{"compound": "orthorhombic tantalum(V) oxide (Ta₂O₅)", "space_group": "Cmmm", "measured": "Ta2O5 (phase not stated): formation enthalpy -489 kcal/mol (298 K)", "method": "r2SCAN", "remark": "doubtful: it includes the strain energy of another functional's geometry", "E_f [eV per atom]": -3.10}
{"compound": "orthorhombic Al₄TaTi", "space_group": "Amm2", "method": "PBE", "remark": "doubtful: it includes the strain energy of another functional's geometry", "E_f [eV per atom]": -0.34}
{"compound": "trigonal Bi₂EuIn₂", "space_group": "P-3m1", "method": "r2SCAN", "remark": "doubtful: it includes the strain energy of another functional's geometry", "E_f [eV per atom]": -0.37}
{"compound": "SnO2", "space_group": "P3221", "measured": "SnO2 (tetragonal, P42/mnm): formation enthalpy -580.7 kJ/mol (298 K)", "method": "r²SCAN+rVV10", "remark": "doubtful: it includes the strain energy of another functional's geometry", "E_f [eV per atom]": -1.53}
{"compound": "orthorhombic AsAuK₂", "space_group": "Cmcm", "method": "PET-OMAD-S+D3(BJ) (machine-learned potential)", "E_f [eV per atom]": -0.48}
{"compound": "Ba₄Cl₄P₄Sn₃Zr", "system": "atomically thin sheet", "method": "PBEsol", "E_f [eV per atom]": -1.11}
{"compound": "monoclinic GeO₁₆Si₆Sn", "space_group": "C2", "method": "PBE+D3(BJ)", "remark": "doubtful: it includes the strain energy of another functional's geometry", "E_f [eV per atom]": -2.38}
{"compound": "CuPt-type In₀.₅Al₀.₅P", "method": "PBEsol", "E_f [eV per atom]": -0.38}